Calculated properties

When hcp Ir (P63/mmc) (+3.6% biaxial strain in the (11-20) plane, other dimensions held) is calculated with r2SCAN meta-GGA, the N(E) within ~0.2 eV of EF is 1.294 states/eV per atom, the ⟨vF⟩ is 5.039 10⁵ m/s, the strain energy per atom is 91.34 meV atom⁻¹ and the half-trace of the in-plane stress tensor (compression negative) is 25.73 GPa.